Simulation summary

PBE predicts that PbGeSe3 (P3m1) (+3% biaxial strain in the (0001) plane) has a density of states within about 0.2 eV of the Fermi level of 0.496 states/eV per atom.